Computed values

We ran PET-OMat-S (machine-learned potential) on tetragonal manganese distannide [I4/mcm, #140] (under biaxial strain of +2.4% in the (110) plane) and found that its E_strain is 11.87 meV atom⁻¹ and its mean in-plane stress (negative in compression) is 3.681 GPa. When C46H44N6O2 [P-1] is calculated with HSE06+D3(BJ) (remark: doubtful: it includes the strain energy of another functional's geometry), the formation energy is -0.04 eV per atom.